{"formula": "SnPtSe4", "sg": "P2/c, #13", "case": "-2.4% uniaxial strain parallel to [010]", "xc": "HSE06 hybrid DFT", "theoretical band gap [eV]": 0.69}